DFT results

Crystal  Case  Method  Remark  Result
free-standing (011) slab of polar orthorhombic (Pca21) ZrO₂ with 8 cation layers  polar axis along c, 1×2 cell, OH⁻ added to the positive face and H⁺ to the negative face, 1 of each per 76 Å² cell  r2SCAN+rVV10  not checked against measurements; sensitive to the arrangement of H; the k-mesh can miss a band edge  Eea relative to the bulk conduction-band edge (positively polarised face) 2.25 eV; bulk-referenced electron affinity (negative polarization face) 2.34 eV
self-supporting (101)-cut sheet of tetragonal anatase (I41/amd) TiO₂ made up of 5 layers of cations  clean surface  HSE06 on r2SCAN+rVV10 geometries  not checked against measurements; the k-mesh can miss a band edge  EA (bulk band edge, mean of both faces) 4.80 eV
free-standing (011) slab of polar orthorhombic (Pca21) Hf₀.₅Zr₀.₅O₂ with 4 cation layers  polar c axis, alternating Hf/Zr planes, 1 × (F⁻ added to the positive face, O → F on the negative face) per 37 Å² surface cell  HSE06 on r2SCAN+rVV10 geometries  not checked against measurements; the k-mesh can miss a band edge  Eea relative to the bulk conduction-band edge (positively polarised face) 3.66 eV; bulk-referenced electron affinity (negative polarization face) 1.67 eV
free-standing α-Al₂O₃ in the corundum structure (R-3c, (0001) slab, thickness = 8 cation layers)  clean surfaces, biaxial strain ε = +2%, indices of the 4.8 × 4.8 × 13.0 Å bulk cell  r2SCAN+rVV10  not checked against measurements; the k-mesh can miss a band edge  EA (bulk band edge, mean of both faces) 0.39 eV